{"compound": "3R-MoS2", "space_group": "R3m", "system": "sheet, 3 layers", "method": "r2SCAN+D3(BJ)", "hole eff. mass (directional harmonic avg.) [mₑ]": 0.816}
{"compound": "Hf2ZrS6", "space_group": "R-3, #148", "system": "2D form, layer number N = 1", "method": "PBE", "calculated energy band gap [eV]": 1.2}
{"compound": "IrPt2NiAl4", "space_group": "Pmm2, #25", "system": "Cd-for-Al substitution (next to 6 Al, 2 Ir and 6 Pt), 12.5% Cd doping", "method": "PBEsol", "DOS within ~0.4 eV of E_F [states/eV per atom]": 0.356}
{"compound": "cubic spinel SiGe2N4", "method": "PBEsol", "cell volume per atom [Å^3/atom]": 9}